Simulation summary

Calculations on Pd solute at the Σ5(210)[001] STGB in bcc Mo (solute replacing Mo at 0.3 Å from the GB plane, coverage of 1 atom per 0.89 nm²) with DFT-r2SCAN (remark: this method missed its lab check) yield a ΔE_seg (bulk Mo substitutional reference, negative = exothermic segregation) of -1.01 eV.
With RPBE, we obtain for F at the coincidence interface of Mo(110) with TiN(001) (one solute atom per 0.84 nm², matched at 12:10 surface cells, rotated by 26.2°, TiN strained by -1.9% and -4.1%) (remark: not checked against measurements; an idealized interface, with no sites tried inside the TiN) a minimum segregation energy over all sites, relative to a substitutional site in bulk Mo (negative if bound) of -2.97 eV.
Calculations on Re at the Mo(110)/α-quartz SiO₂(0001) coincidence interface with O-terminated SiO₂ (A = 1.19 nm² per solute, coincidence lattice of 17:6 surface meshes, azimuthal rotation 4.7°, SiO₂ strained by -0.9% and -4.3%) with RPBE (remark: not checked against measurements; an idealized interface, with no sites tried inside the SiO2; the partner has distorted) yield a minimum segregation energy over all sites, relative to a substitutional site in bulk Mo (negative if bound) of -0.14 eV.
With DFT-PBEsol, we obtain for Cl segregant at the coincidence interface between Mo(110) and β-Si₃N₄(0001) (A = 1.05 nm² per solute, coincidence lattice of 15:2 surface meshes, azimuthal rotation 19.5°, Si₃N₄ strained by 3.6% and 1.5%) (remark: not checked against measurements; an idealized interface, with no sites tried inside the Si3N4) a minimum segregation energy over all sites, relative to a substitutional site in bulk Mo (negative if bound) of -2.95 eV.
Calculations on rhenium at the coincidence-lattice interface between Mo(110) and bcc Ta(110) (1 solute per 0.63 nm², 9:8 surface unit cell match, twist angle 19.5°, Ta strain 1.1% and 1.1%) with DFT-r2SCAN (remark: not checked against measurements; an idealized interface, with no sites tried inside the Ta; an atom of the conductor has entered the other material) yield a minimum segregation energy over all sites, relative to a substitutional site in bulk Mo (negative if bound) of -0.53 eV.